Formula & System & Theory & Remark & Result \\
\hline
pristine RuAl(110) & ordered monolayer of the carboxylic acid C7H5F9O2 (R-COOH → RCOO* + ½ H2, R = 1H,1H,2H,2H-perfluorohexyl), 2.28 molecules/nm², 2 per cell & BEEF-vdW on rev-vdW-DF2 geometries & this kind of calculation missed its lab check; r2SCAN+rVV10's magnetism here may be an artefact; such changes were mostly too negative & work function difference (coated minus uncoated) 0.02 eV \\
adsorbate-free Co(0001) surface & ordered monolayer of the carboxylic acid C12H22O2 (R-COOH → RCOO* + ½ H2, R = undec-10-enyl), 3.81 molecules/nm², 1 per cell & rev-vdW-DF2 & this kind of calculation missed its lab check; such changes were mostly too negative & work function difference (coated minus uncoated) -1.11 eV \\
adsorbate-free Au(111) surface & ordered monolayer of the alcohol C10H5F17O (R-OH → RO* + ½ H2, R = 1H,1H,2H,2H-perfluorodecyl), 2.29 molecules/nm², 1 per cell & r2SCAN+rVV10 on rev-vdW-DF2 geometries & this kind of calculation missed its lab check; such changes were mostly too negative; without the herringbone reconstruction & work function difference (coated minus uncoated) 0.46 eV \\
bare wurtzite ZnO(10-10) & ordered monolayer of the alcohol C4H10O (R-OH → RO* + H*, R = butyl, H* on a surface anion), 3.98 molecules/nm², 2 per cell & rev-vdW-DF2 & this kind of calculation missed its lab check; such changes were mostly too negative; protons moved, so the layer isn't quite the equation's product & coating-induced work function change Δφ from the vacuum level shift under flat-band conditions -0.98 eV \\
bare Cu(100) & ordered monolayer of the phosphonic acid C12H11O3P (R-PO(OH)2 → RPO3H* + ½ H2, R = biphenyl-4-yl), 3.94 molecules per nm², 2 per cell & r2SCAN+rVV10 on rev-vdW-DF2 geometries & this kind of calculation missed its lab check; such changes were mostly too negative & work function difference (coated minus uncoated) -1.41 eV \\
adsorbate-free W(110) surface & ordered monolayer of the thiol C6HF5S (R-SH → RS* + ½ H2, R = pentafluorophenyl), 3.54 molecules/nm², 2 per cell & rev-vdW-DF2 & this kind of calculation missed its lab check; such changes were mostly too negative; a packing with broken molecules is lower, so the layer may not last & work function difference (coated minus uncoated) -0.01 eV \\
rutile SnO2, clean (110) surface & ordered monolayer of the phosphonic acid C11H26NO3P (R-PO(OH)2 → RPO3H* + H*, R = 11-aminoundecyl, H* on a surface anion), 4.66 molecules/nm², 2 per cell & r2SCAN+rVV10 on rev-vdW-DF2 geometries & this kind of calculation missed its lab check; sensitive to the slab's thickness; such changes were mostly too negative; not every molecule is bonded to the surface; a proton has passed between the heads, so the equation gives their average form & coating-induced work function change Δφ from the vacuum level shift under flat-band conditions -1.75 eV \\
clean β-Ga2O3 (010) surface & ordered monolayer of the thiol C18H38S (R-SH → RS* + H*, R = octadecyl, H* on a surface anion), 4.37 molecules/nm², 3 per cell & rev-vdW-DF2 & this kind of calculation missed its lab check; such changes were mostly too negative & coating-induced work function change Δφ from the vacuum level shift under flat-band conditions -1.60 eV \\
clean (0001) facet of α-phase Al2O3 & ordered monolayer of the thiol C12H23F3S (R-SH → RS* + H*, R = 12,12,12-trifluorododecyl, H* on a surface anion), 3.83 molecules/nm², 3 per cell & optB88-vdW on rev-vdW-DF2 geometries & this kind of calculation missed its lab check; such changes were mostly too negative; protons moved, so the layer isn't quite the equation's product; includes a rearrangement of the surface; a surface atom has sunk, which raises the work function, and another form may be as low & coating-induced work function change Δφ from the vacuum level shift under flat-band conditions 1.92 eV \\
Si(111), with one H on each top Si atom & ordered monolayer of the alkene C13H24 (Si-H* + R-CH=CH2 → Si-CH2CH2R*, R = undec-10-enyl), 5.21 molecules per nm², 2 per cell & BEEF-vdW on rev-vdW-DF2 geometries & this kind of calculation missed its lab check; such changes were mostly too negative & coating-induced work function change Δφ from the vacuum level shift under flat-band conditions -0.57 eV \\
bare (001)-oriented monoclinic ZrO2 surface & ordered monolayer of the thiol C18H38S (R-SH → RS* + H*, R = octadecyl, H* on a surface anion), 2.48 molecules/nm², 2 per cell & BEEF-vdW on rev-vdW-DF2 geometries & this kind of calculation missed its lab check; such changes were mostly too negative; the surface may rebuild to a lower form; includes a rearrangement of the surface & coating-induced work function change Δφ from the vacuum level shift under flat-band conditions -0.52 eV \\
adsorbate-free Ag(111) surface & ordered monolayer of the phosphonic acid C4H11O3P (R-PO(OH)2 → RPO3* + H2, R = butyl), 4.63 molecules/nm², 1 per cell & r2SCAN+rVV10 on rev-vdW-DF2 geometries & this kind of calculation missed its lab check; such changes were mostly too negative & work function difference (coated minus uncoated) 0.68 eV \\
bare rutile TiO2(110) & ordered monolayer of the carboxylic acid C9H18O2 (R-COOH → RCOO* + H*, R = octyl, H* on a surface anion), 5.23 molecules per nm², 2 per cell & optB88-vdW on rev-vdW-DF2 geometries & this kind of calculation missed its lab check; sensitive to the slab's thickness; such changes were mostly too negative; not every molecule is bonded to the surface; protons moved, so the layer isn't quite the equation's product & coating-induced work function change Δφ from the vacuum level shift under flat-band conditions -1.99 eV \\
pristine RuO2(110) & ordered monolayer of the phosphonic acid C6H7O3P (R-PO(OH)2 → RPO3H* + H*, R = phenyl, H* on a surface anion), 5.1 molecules/nm², 2 per cell & r2SCAN+rVV10 on rev-vdW-DF2 geometries & this kind of calculation missed its lab check; r2SCAN+rVV10's magnetism here may be an artefact; such changes were mostly too negative; not every molecule is bonded to the surface; protons moved, so the layer isn't quite the equation's product; without spin, though the layer may be magnetic & work function difference (coated minus uncoated) -1.10 eV \\
bare Ni(111) & ordered monolayer of the phosphonic acid C18H39O3P (R-PO(OH)2 → RPO3* + H2, R = octadecyl), 3.21 molecules per nm², 1 per cell & BEEF-vdW on rev-vdW-DF2 geometries & this kind of calculation missed its lab check; such changes were mostly too negative & work function difference (coated minus uncoated) -0.72 eV \\
bare CoSi2(111), ending in a Si-Co-Si trilayer & ordered monolayer of the amine C8H19N (R-NH2 → RNH2*, R = octyl), 5.47 molecules/nm², 2 per cell & optB88-vdW on rev-vdW-DF2 geometries & this kind of calculation missed its lab check; such changes were mostly too negative; noisy by about 0.05 eV; not every molecule is bonded to the surface & work function difference (coated minus uncoated) -2.69 eV \\
pristine MgO(100) & ordered monolayer of the carboxylic acid C9H18O2 (R-COOH → RCOO* + H*, R = octyl, H* on a surface anion), 3.25 molecules/nm², 2 per cell & r2SCAN+rVV10 on rev-vdW-DF2 geometries & this kind of calculation missed its lab check; such changes were mostly too negative & coating-induced work function change Δφ from the vacuum level shift under flat-band conditions 0.77 eV \\
bare WC(0001), ending in W & ordered monolayer of the thiol C12H26S (R-SH → RS* + ½ H2, R = dodecyl), 3.9 molecules/nm², 2 per cell & r2SCAN+rVV10 on rev-vdW-DF2 geometries & this kind of calculation missed its lab check; such changes were mostly too negative & work function difference (coated minus uncoated) -2.40 eV \\
pristine TiN(100) & ordered monolayer of the phosphonic acid C12H24F3O3P (R-PO(OH)2 → RPO3H* + ½ H2, R = 12,12,12-trifluorododecyl), 3.74 molecules/nm², 1 per cell & BEEF-vdW on rev-vdW-DF2 geometries & this kind of calculation missed its lab check; such changes were mostly too negative & work function difference (coated minus uncoated) 1.35 eV \\
adsorbate-free Al(111) surface & ordered monolayer of the carboxylic acid C3H6O2 (R-COOH → RCOO* + ½ H2, R = ethyl), 4.84 molecules/nm², 1 per cell & rev-vdW-DF2 & this kind of calculation missed its lab check; such changes were mostly too negative; a thicker slab binds a little more weakly & work function difference (coated minus uncoated) -1.74 eV \\
adsorbate-free Ir(111) surface & ordered monolayer of the thiol C7H8S (R-SH → RS* + ½ H2, R = benzyl), 5.24 molecules/nm², 2 per cell & rev-vdW-DF2 & this kind of calculation missed its lab check; such changes were mostly too negative & work function difference (coated minus uncoated) -2.12 eV \\
bare AlN(10-10) & ordered monolayer of the sulfonic acid C18H38O3S (R-SO3H → RSO3* + H*, R = octadecyl, H* on a surface anion), 3.24 molecules per nm², 1 per cell & optB88-vdW on rev-vdW-DF2 geometries & this kind of calculation missed its lab check; such changes were mostly too negative & coating-induced work function change Δφ from the vacuum level shift under flat-band conditions -0.74 eV \\
4H-SiC(0001), with one OH on each top Si atom & ordered monolayer of the aminosilane C15H35NOSi (O-H* + R-SiMe2(NMe2) → O-SiMe2R* + HNMe2, R = 11-hydroxyundecyl), 3.05 molecules per nm², 1 per cell & optB88-vdW on rev-vdW-DF2 geometries & this kind of calculation missed its lab check; on the hexagonally stacked one of this polytype's two terraces; such changes were mostly too negative; the uncoated slab has two close forms, which differ in work function & coating-induced work function change Δφ from the vacuum level shift under flat-band conditions -0.31 eV \\
bare Pd(111) & ordered monolayer of the phosphonic acid C4H11O3P (R-PO(OH)2 → RPO3H* + ½ H2, R = butyl), 3.81 molecules per nm², 1 per cell & rev-vdW-DF2 & this kind of calculation missed its lab check; r2SCAN+rVV10's magnetism here may be an artefact; such changes were mostly too negative & work function difference (coated minus uncoated) -1.21 eV \\